First-principles data

compound & space group & case & functional & remark & result \\
\hline
Al4PAs2Sb & R3m & +2% uniaxial strain along [0001] & SOGGA & - & energy relative to the unstrained cell 3.398 meV/atom; uniaxial stress, positive in tension 2.360 GPa \\
BiBa₆Sb₂Br₃ & C2/m & - & PBEsol & doubtful & hole mass (harmonic mean over directions) 0.502 m_e \\
GaNiRhSc & F4̄3m & - & HISS & - & calculated band gap 0.00 eV \\
Sc3Cu4Si2 & P-62m & - & r2SCAN & - & formation energy -0.56 eV/atom \\
MgZr2Si & P4/mmm & - & PBEsol & - & elastic Debye temperature 381.7 K \\
AgZr4InC2 & P-6m2 & - & AM05 & - & calculated band gap 0.00 eV \\
Ti₃Ta₂CN₄ & P3m1 & - & PBEsol & - & lowest optical phonon at the zone centre (negative if imaginary) 73.50 cm⁻¹ \\
Ga₂InNi₃Ti₃ & Amm2 & - & SG4 & - & density of states within about 0.4 eV of the Fermi level 0.653 states/eV per atom; energy of mixing from TiNiGa and TiNiIn in the P-62m structure 4.537 meV/atom \\